Q: What does HSE06 give for SmAgO2 (R-3m)?
A: The largest atomic spin magnetic moment is 5.013 μ_B.

Q: What does PBEsol+U give for Cs3MnO4 (I-42m)?
A: The largest atomic spin magnetic moment is 1.824 μ_B.

Q: What does PBEsol give for FeCaOS (P21) (on the lattice of CaFeOSe)?
A: The largest atomic spin magnetic moment is 3.098 μ_B.

Q: What does PBEsol give for Tb3TlRb2S6 (C2/m)?
A: The largest atomic spin magnetic moment is 5.861 μ_B.